Computed values

Q: What does r2SCAN give for V₃Fe (space group Pm3̄n, No. 223)?
A: The principal EFG component Vzz at the V site is 4.80 ×10²¹ V/m², the V quadrupolar asymmetry parameter ηQ is 0.03, the absolute value of the nuclear quadrupole coupling constant of vanadium is 6.03 MHz, the highest pure quadrupole resonance frequency of vanadium is 1.29 MHz and the principal EFG component Vzz at the Fe site is 0.00 ×10²¹ V/m².

Task: estimate the r2SCAN result for Ba2Zn3Sn4Ge (space group P-4m2).
Answer: density of electronic states at εF 0.26 per eV per atom

Q: What does r2SCAN give for NbSn2 (space group P6222)?
A: The unscreened Drude plasma frequency ħω_p is 2.74 eV, the lowest of the three principal unscreened plasma energies is 2.55 eV, the position of the lowest plasmon resonance is 16.35 eV, the solar absorptance αs (opaque) is 47 %, the VLT (10 nm film) is 17 % and the width of the photon-energy range with hyperbolic dispersion is 0.00 eV.

Q: What does r²SCAN+rVV10 give for C₁₁H₁₁NO₅ (space group P1̄, No. 2)?
A: The n-type DOS effective mass is 8.7 m0, the conduction band effective density of states Nc at 300 K is 6.5e+20 cm^-3, the ΔE to next CB is 0.07 eV, the hole effective mass is 12 m0, the hole DOS effective mass is 13 m0 and the Nv at 300 K is 1.2e+21 cm^-3.